Computed values

| Formula | Symmetry | System | Method | Remark | Result |
|---|---|---|---|---|---|
| CoRhIn4 | Pmmm | 1 + 1 superlattice | rSCAN | - | DOS within ~0.4 eV of E_F 0.560 states/eV per atom |
| O4RuW | Cmmm, #65 | (1+1) SL | DFT-PBEsol | - | DOS within ~0.4 eV of E_F 0.480 states/eV per atom; G_Hill 114.0 GPa; Young's modulus (Voigt–Reuss–Hill average) 301.2 GPa; maximum phonon frequency at Γ (simulation cell) 773.0 cm^-1; Poisson's ratio ν_H in the Hill approximation 0.321; longitudinal sound speed in the polycrystalline material 6.940 km s⁻¹ |
| AlGaNi2Pd2Pt2 | Pmmm, #47 | (1+1) SL | DFT-PBEsol | - | DOS within ~0.4 eV of E_F 0.873 states/eV per atom; spin polarisation near the Fermi level -18.34 %; largest local spin magnetic moment μ_spin 0.336 μ_B |
| C2GeSnV4 | P-6m2, #187 | (1+1) SL | vdW-DF3-opt1 | - | DOS within ~0.4 eV of E_F 0.725 states/eV per atom |
| AlCaGePd | R3m, #160 | - | DFT-PBEsol | - | DOS within ~0.4 eV of E_F 0.452 states/eV per atom |
| FeK2O6Ru | R-3m, #166 | (2+2) SL | DFT-r2SCAN | - | DOS within ~0.4 eV of E_F 0.410 states/eV per atom; spin polarisation near the Fermi level 7.61 %; largest local spin magnetic moment μ_spin 3.503 μ_B |
| AsSSc2 | R-3m, #166 | - | vdW-DF2 | - | DOS within ~0.4 eV of E_F 0.434 states/eV per atom |
| SSc4SeTe2 | R3m, #160 | (2+2) SL | DFT-PBEsol | - | DOS within ~0.4 eV of E_F 0.395 states/eV per atom |
| CoZr2 | I4/mmm, #139 | - | DFT-PBEsol | - | DOS within ~0.4 eV of E_F 1.122 states/eV per atom; spin polarisation near the Fermi level -9.08 %; largest local spin magnetic moment μ_spin 0.515 μ_B |
| Cr3Ge | P63/mmc, #194 | - | SCAN | - | DOS within ~0.4 eV of E_F 0.879 states/eV per atom |
| GePd2SiTi2 | Pmn21, #31 | - | DFT-r2SCAN | doubtful: the average over energy may be far from the value at the Fermi level itself, and can even change the other way | DOS within ~0.4 eV of E_F 0.407 states/eV per atom |
| FeRuV2 | Pmma, #51 | (4+4) SL | DFT-r2SCAN | doubtful | DOS within ~0.4 eV of E_F 1.003 states/eV per atom; spin polarisation near the Fermi level 27.70 %; largest local spin magnetic moment μ_spin 2.078 μ_B |
| D022 NbPd3 | - | - | DFT-PBEsol | - | DOS within ~0.4 eV of E_F 0.499 states/eV per atom |
| PdPtTe2 | P-3m1, #164 | (3+3) SL | rev-vdW-DF2 | doubtful: the k-mesh, or the interpolation on it, may be too coarse | DOS within ~0.4 eV of E_F 0.552 states/eV per atom |
| rock salt niobium(IV) carbide | Fm-3m, #225 | - | DFT (LDA) | - | DOS within ~0.4 eV of E_F 0.352 states/eV per atom |
| AgBi2HgSr2 | P3m1, #156 | (1+1) SL | optB88-vdW | - | DOS within ~0.4 eV of E_F 0.401 states/eV per atom |